First-principles data

Formula & Space group & Theory & Result \\
\hline
Cs2VTeSe2 & C2/m & r²SCAN+rVV10 & sizes of spin moments (with spin-orbit coupling, V) 0.50 μB \\
Ta5VSn2 & P-4m2 & r2SCAN meta-GGA & sizes of spin moments (with spin-orbit coupling, V) 1.32 μB \\
Tl2SrMnF6 & Pmmn & r²SCAN+U & sizes of spin moments (with spin-orbit coupling, Mn) 4.23 μB; net spin moment (with spin-orbit coupling) 5.00 μB per formula unit \\
Np2OCl8 & Immm & r²SCAN+rVV10 & sizes of spin moments (with spin-orbit coupling, Np) 1.73 μB \\
Ta2WO6 & P42/mnm & r²SCAN+U & sizes of spin moments (with spin-orbit coupling, W) 1.04 μB \\
Sr8GaSn2 & C2/m & r2SCAN meta-GGA & sizes of spin moments (with spin-orbit coupling, Ga) 0.19 μB \\
RuRh2Pt6 & C2/m & r2SCAN meta-GGA & sizes of spin moments (with spin-orbit coupling, Ru) 0.85 μB; sizes of spin moments (with spin-orbit coupling, Rh) 0.34 μB; sizes of spin moments (with spin-orbit coupling, Pt) 0.11 μB \\
KNpSnCl6 & P-31c & r²SCAN+U & sizes of spin moments (with spin-orbit coupling, Np) 3.58 μB; net spin moment (with spin-orbit coupling) 3.88 μB per formula unit \\
Np3HfZr2N6 & C2/m & r2SCAN meta-GGA & sizes of spin moments (with spin-orbit coupling, Np) 2.73 μB \\
PuSeF & P21/m & r2SCAN meta-GGA & sizes of spin moments (with spin-orbit coupling, Pu) 4.33 μB \\
Ni4Pt5Ag & P4/mmm & r2SCAN meta-GGA & sizes of spin moments (with spin-orbit coupling, Ni) 0.97 μB; net spin moment (with spin-orbit coupling) 5.26 μB per formula unit \\
Co2RhIr & P4mm & r2SCAN meta-GGA & sizes of spin moments (with spin-orbit coupling, Co) 2.07 μB; sizes of spin moments (with spin-orbit coupling, Rh) 0.46 μB; sizes of spin moments (with spin-orbit coupling, Ir) 0.35 μB \\
RbTl2ReF8 & P2/m & r2SCAN meta-GGA & sizes of spin moments (with spin-orbit coupling, Re) 0.87 μB \\
SrMn3I8 & R-3m & r²SCAN+U+rVV10 & sizes of spin moments (with spin-orbit coupling, Mn) 4.65 μB \\
Sr2MnPd3Sn4 & P-4m2 & r2SCAN meta-GGA & sizes of spin moments (with spin-orbit coupling, Mn) 4.02 μB \\
InNp2F8 & C2/m & r2SCAN meta-GGA & sizes of spin moments (with spin-orbit coupling, Np) 2.93 μB; net spin moment (with spin-orbit coupling) 6.74 μB per formula unit \\